Calculated properties

We ran DD-PBE0 on HSE06 geometries on a vacancy–Mg defect pair (VAl–MgAl) in wurtzite aluminium nitride (charge -1, spin 3/2, about Cs symmetry, nucleus: Al with 4 N at 1.87 to 1.89 Å, 3.74 Å from the atom with the most spin, mean of 2 alike) (remark: the isotropic part lacks core polarization) and found that its ²⁷Al isotropic hyperfine coupling constant is -8.79 MHz and its ²⁷Al anisotropic hyperfine constant b (A∥ = a + 2b) is 0.36 MHz.